First-principles data

CdHgS2 (P-4m2), (100) surface, 10.4 Å film | HSE06 | IP: 6.26 eV
CaO4Cl2, neutral missing O atom in a sheet, 28-atom cell | r2SCAN+rVV10 (remark: doubtful) | IP: 4.88 eV